Calculated properties

Ag1 Sr1 Zn11 in C2/m, no. 12; DFT (r2SCAN); theoretical Eg: 0.0 eV
Cr1 F8 H2 Na2 in C2/m, no. 12; r2SCAN+U shifted to the HSE06 gap; n at 589 nm along the indicatrix axis 28° from the crystallographic c axis: 1.46; b-axis refractive index at 589 nm: 1.53; refractive index at 589 nm for light polarized at 53° to a: 1.53
Ir3 Si1 Y2 in R3̄m, no. 166; DFT (r2SCAN); reflectance at 450 nm: 54 %; reflectance at 550 nm: 58 %; reflectance at 633 nm: 56 %; reflectance at 650 nm: 56 %
Cr5 P3 U1 in P2₁/m, no. 11; DFT (r2SCAN); N(EF): 0.46 per eV per atom
As2 Co1 Sr1 V1 in I4̄m2, no. 119; DFT (r2SCAN); modulus of rigidity (G): 28.4 GPa; modulus of elasticity: 74.3 GPa; Poisson's ratio σ: 0.31; ρ_calc: 5.76 g/cc; incompressibility K: 64.7 GPa; universal elastic anisotropy (AU): 0.85
Al2 Ba1 Ge2 O8 in C2/c, no. 15; DFT (r2SCAN); stiffness coefficient c44: 25.3 GPa; stiffness coefficient c55: 38.1 GPa; stiffness coefficient c66: 21.1 GPa; stiffness coefficient c15: 12.4 GPa; stiffness coefficient c25: -13.8 GPa; stiffness coefficient c35: 1.2 GPa
Co1 P1 Sc1 in Pnma, no. 62; DFT (r2SCAN); magnitude of e²qQ/h at the Co site: 44.5 MHz; position of the highest-frequency peak in the cobalt NQR spectrum: 9.40 MHz; zz component of the P electric-field-gradient tensor in its principal axis system: 2.09 ×10²¹ V/m²; asymmetry parameter of the electric field gradient at P: 0.13
Au6 Sb1 Sn2 in C2/m, no. 12; DFT (r2SCAN); NN Au–Au separation: 2.80 Å; minimum gold–tin bond distance d_min: 2.80 Å; minimum gold–antimony bond distance d_min: 2.84 Å
Cl5 K1 Pb2 in P2₁/c, no. 14; r2SCAN+rVV10; modulus of rigidity (G): 13.5 GPa; modulus of elasticity: 35.1 GPa; Poisson's ratio σ: 0.30; ρ_calc: 4.87 g/cc; incompressibility K: 28.7 GPa; universal elastic anisotropy (AU): 0.20 [observed: shear modulus 11 GPa (G44, approximate), Young's modulus 27 GPa (E3, approximate), density 4.63 g/cm³ (monoclinic)]
Ag1 K1 O4 S1 in P31c, no. 159; DFT (r2SCAN); energy above the convex hull: 29 meV/atom; energy of cohesion: 4.06 eV/atom; ρ_calc: 3.56 g/cc
Ca1 Pt1 Rh1 Y1 in P4mm, no. 99; DFT (r2SCAN); stiffness coefficient c11: 150 GPa; stiffness coefficient c12: 50.9 GPa; stiffness coefficient c13: 72.4 GPa; stiffness coefficient c33: 106 GPa; stiffness coefficient c44: 35.3 GPa; stiffness coefficient c66: 37.0 GPa
SrCeV2O8 in I-4m2; DFT (r2SCAN); occupation n_2p per O atom: 4.8; DOS-weighted average of E − E_VBM over occupied O 2p states: -1.78 eV